Simulation summary

the gas-phase dissociation Ni(CO)2(thf) → Ni(CO)(thf) + CO, thf: tetrahydrofuran by PBE0-D3(BJ)//ωB97X-D3(BJ) (remark: not checked against measurements) -> BDE(0 K) 1.38 eV